Computed values

formula	case	functional	remark	binding energy of H relative to an interstitial H 4.5 Å into the amorphous Al2O3, EF at the InAs midgap (positive = bound) [eV]	Eb,H (positive if bound) w.r.t. interstitial H 4.5 Å into amorphous Al2O3 at EF = EC(InAs) [eV]
V_O+H near the interface of Al2O3 and In-terminated InAs(001)	0.4 Å into the amorphous Al2O3 from interface 1, the upper cation-terminated (001) face of InAs against Al2O3	HSE06	one site in one model; includes a wider rearrangement of the stack; a lower structure may be missing; not checked against measurements	-1.33	-1.08